Q: What does PET-OMat-S (machine-learned potential) give for Ni4VNb (Cmmm) (remark: doubtful: the cell and its end members may not have kept one structure)?
A: The mixing energy relative to NbNi2 and VNi2 in the I4/mmm structure is 23.03 meV/atom.